DFT results

crystal, space group, method, remark, E_form [eV per atom]
CSi3O8, P3m1, revTPSS, doubtful: it includes the strain energy of another functional's geometry, -2.18